{"compound": "Al3GaSc6", "space_group": "P2_1/m, #11", "method": "DFT (r2SCAN)", "states at the Fermi level per eV per atom of its element (Sc 3d)": 0.86, "states at the Fermi level per eV per atom of its element (Ga 4s)": 0.010, "states at the Fermi level per eV per atom of its element (Ga 4p)": 0.14, "states at the Fermi level per eV per atom of its element (Al 3p)": 0.20}
{"compound": "VUC2", "space_group": "Pnma, #62", "method": "DFT (r2SCAN)", "states at the Fermi level per eV per atom of its element (U 6d)": 0.20, "states at the Fermi level per eV per atom of its element (U 5f)": 1.95, "states at the Fermi level per eV per atom of its element (V 3d)": 0.84, "states at the Fermi level per eV per atom of its element (C 2p)": 0.063}
{"compound": "MnBa4As4", "space_group": "P4_2/nmc, #137", "method": "r²SCAN+rVV10", "states at the Fermi level per eV per atom of its element (Ba 5d)": 0.18, "states at the Fermi level per eV per atom of its element (Mn 3d)": 0.35, "states at the Fermi level per eV per atom of its element (As 4s)": 0.012, "states at the Fermi level per eV per atom of its element (As 4p)": 0.48}
{"compound": "Ga4Ru4Y3", "space_group": "Immm, #71", "method": "DFT (r2SCAN)", "states at the Fermi level per eV per atom of its element (Y 4d)": 0.51, "states at the Fermi level per eV per atom of its element (Ru 4d)": 0.71, "states at the Fermi level per eV per atom of its element (Ga 4s)": 0.041, "states at the Fermi level per eV per atom of its element (Ga 4p)": 0.34}